DFT results

formula	system	functional	isotropic principal value of the elastic dipole (positive if it expands the crystal) (charge 0) [eV]
GaAs	Re replacing Ga, lowest-energy configuration for each charge state	DD-r²SCAN	-0.3